[MACE-MPA-0+D3(BJ) (machine-learned potential)] orthorhombic NaLiCu₂Hf₄Se₁₀ [No. 38]: formation energy = -1.2 eV/atom
[PBEsol] hexagonal Ca₃Ag₃As₂P [No. 189]: formation energy = -0.8 eV/atom
[PET-OMAD-S (machine-learned potential)] orthorhombic SnSeS [No. 74]: formation energy = -0.4 eV/atom
[PET-MAD-S 1.6 (machine-learned potential)] CdPbSnS3 [Pm]: formation energy = -0.6 eV/atom
[SevenNet-l3i5 (machine-learned potential)] tetragonal VTaC₂ [No. 123]: formation energy = -0.5 eV/atom
[PBE] monoclinic CoCu [No. 12]: formation energy = 0.1 eV/atom
[LAK] trigonal Fe₂PdCo₃Ni₃ [No. 157] (remark: doubtful: it includes the strain energy of another functional's geometry): formation energy = 0.1 eV/atom
[PBEsol+D3(BJ)] KHInBP2O9 [P-1]: formation energy = -2.2 eV/atom
[LDA] tetragonal Fe₂Pt₈CoNi₅ [No. 121] (remark: doubtful: it includes the strain energy of another functional's geometry): formation energy = 0.0 eV/atom
[SevenNet-0 (machine-learned potential)] hexagonal GaTe [P63/mmc], sheet, 1 layer (remark: doubtful: it includes the strain energy of another functional's geometry): formation energy = -0.4 eV/atom
[revPBE] rhombohedral ScInO₃ [No. 161]: formation energy = -2.4 eV/atom
[PET-OMAD-S (machine-learned potential)] hexagonal HfZrN₂ [No. 187]: formation energy = -1.9 eV/atom
[optB88-vdW] cubic LiRuGa₂ [No. 225] (remark: doubtful: it includes the strain energy of another functional's geometry): formation energy = -0.3 eV/atom
[PBE] HfMoAs4 [Cm] (remark: doubtful: it includes the strain energy of another functional's geometry): formation energy = -0.5 eV/atom
[PBE] Zr5SiSb3 [P63/mcm] (remark: doubtful: it includes the strain energy of another functional's geometry): formation energy = -0.8 eV/atom
[r2SCAN] hexagonal WO₃ [No. 191]: formation energy = -2.3 eV/atom [expt.: WO3 (P21/c): formation enthalpy -200.84 kcal/mol, or -2.1773 eV/atom (298 K)]
[PBEsol] triclinic AlGa₃TeSeS₂ [No. 1]: formation energy = -0.5 eV/atom
[MACE-MPA-0 (machine-learned potential)] Li4ZrPbO6 [C2]: formation energy = -2.2 eV/atom
[PET-OMAD-S (machine-learned potential)] YScIn2N4 [Cm]: formation energy = -0.9 eV/atom
[LDA] rhombohedral FePTe₃ [No. 148], isolated sheet, 1L (remark: doubtful: it includes the strain energy of another functional's geometry): formation energy = 0.0 eV/atom
[r2SCAN+D3(BJ)] monoclinic Bi₂Sb₂S₃TeSe₂ [No. 6]: formation energy = -0.4 eV/atom
[RPBE] InGaSb2 [P3m1] (remark: doubtful: it includes the strain energy of another functional's geometry): formation energy = -0.1 eV/atom
[MACE-MPA-0 (machine-learned potential)] monoclinic HfTiSe₄ [No. 7]: formation energy = -1.0 eV/atom
[rVV10] SnGeBi4S8 [C2/m]: formation energy = -0.5 eV/atom